r2SCAN predicts that Th3Te (Pbcm, no. 57) (along: 1 0 0) has a peak tensile stress σ_max of the ideal crystal of 2.0 GPa and an ε at σ_max in tension of 8 %.
r2SCAN+rVV10 predicts that Li8PbHg4Sn3Te16 (Pm) has a calculated VBM–CBM gap of 0.62 eV.
r2SCAN predicts that the ZrGe7O16 (100) surface (Immm, no. 71) has a γ_surf of 0.99 J m-2.
r2SCAN+rVV10 gives InLi3Sb2 (I-42d, no. 122) a mass per unit volume of 4.37 g cm⁻³, a decomposition energy (negative if stable) of -16 meV per atom and an atomisation energy per atom of 2.75 eV per atom.